Simulation summary

| formula | space group | case | functional | remark | result |
|---|---|---|---|---|---|
| monoclinic LiRuO<sub>3</sub> | C2/m, No. 12 | N<sub>O</sub> (site 2 of 2), 16.7% N-doped | PBEsol+DMFT | - | largest screened d-shell local moment in the paramagnetic phase 0.521 Bohr magnetons; largest equal-time local magnetic moment of any d shell 1.711 Bohr magnetons |
| monoclinic In<sub>3</sub>Al<sub>2</sub>NP<sub>4</sub> | Cm, No. 8 | neutral V<sub>P</sub> (next to 2 Al and 2 In), 30-atom cell, μ<sub>i</sub> = μ<sub>i</sub>(pure element) | HSE06 | doubtful: it includes the strain energy of another functional's geometry | energy of formation 3.11 eV |